1. L12 Fe3Pt, Ti incorporated on the Pt sublattice, sublattice concentration 1/8: GAM (remark: doubtful: it includes the strain energy of another functional's geometry) energy of substitution 1.02 eV
2. tetragonal ScPt2Si2 in #129, Sn incorporated on the Si sublattice (4-fold site), sublattice concentration 1/16: N12 (remark: doubtful: it includes the strain energy of another functional's geometry) energy of substitution 1.14 eV
3. La3Y5S8 in R-3m, Te substituting for S (next to 2 La and 4 Y), 1 in 16: DFT-r2SCAN energy of substitution 1.84 eV
4. 2H-AgAlO2, Nb incorporated on the Al sublattice, sublattice concentration 1/8: optB86b-vdW (remark: doubtful: it includes the strain energy of another functional's geometry) energy of substitution 3.86 eV